First-principles data

Task: estimate the r2SCAN meta-GGA result for Ba₂Cu₃AgO₄ (C2/m).
Answer: lattice constant a 11.56 Å, lattice constant b 5.675 Å, lattice constant c 5.874 Å, density 6.219 g/cm³, mean distance to the nearest neighbour 1.997 Å and β of the conventional cell 118.0 °